Computed values

With DFT-r2SCAN, we obtain for tetragonal Ta7Mo (space group I4/mmm) (+1.5% biaxial strain in the (001) plane) a lattice strain Δd/d0 of the (001) planes of -1.746 %.
Calculations on SnPb4S2Te3 (space group I4mm) (-0.8% biaxial strain in the (001) plane) with DFT-HSE06 yield a lattice strain Δd/d0 of the (001) planes of 0.271 %.
Calculations on tetragonal Fe6GaTl (space group P4/mmm) (-0.75% biaxial strain in the (001) plane) with DFT-PBEsol yield a lattice strain Δd/d0 of the (001) planes of 1.121 %.
With DFT-r2SCAN, we obtain for tetragonal NiIrCu6 (space group P4/mmm) (-1% biaxial strain in the (001) plane) a lattice strain Δd/d0 of the (001) planes of 1.870 %.